Computed values

IrPtSi (space group P4/nmm, No. 129) by PBEsol → calculated E_gap 0.00 eV
HfRuRhIn (space group F-43m, No. 216), neutral Ru antisite on the Hf site (Ru_Hf), 32-atom cell, μi = μi(pure element) by r2SCAN → defect formation enthalpy ΔHf 3.96 eV